| formula | system | method | remark | result |
|---|---|---|---|---|
| the reaction CoCp(CO)2* → CoCp(CO)* + CO* on Al/Co-terminated CoAl(110) | - | optB88-vdW//rev-vdW-DF2 | this method puts whole depositions too far uphill; the program warned about an electronic state | energy change of the surface reaction, each species adsorbed on its own -0.72 eV |
| HF-mediated Sn–O bond scission in the SnO₂ model cluster Sn(OH)₃-OSn(OH)₃ in water | 3 additional explicit waters, etchant concentration 1 mol/L, via initial coordination of the entering group to the metal | ωB97M-V/SMD//B3LYP-D4 | this method missed its lab check; includes the metal's uptake of water; the metal may hold too few waters; forms with a further bridge, which can be much lower, were left out | electronic energy ΔE of the prereaction complex referenced to the free reactants -144.7 kJ/mol; electronic energy ΔE of transition state 1 (2 hydrogen transfers and Sn–F bond formation) referenced to the free reactants -125.2 kJ/mol; ΔEel of the intermediate vs. separated reactants (scissile bond intact, new non-aqua ligand on the metal) -190.7 kJ/mol; electronic energy ΔE of the second TS (rupture of the Sn–O bond) measured from the separated reactants -144.0 kJ/mol; product complex (PC) electronic energy relative to infinitely separated reactants -159.8 kJ/mol |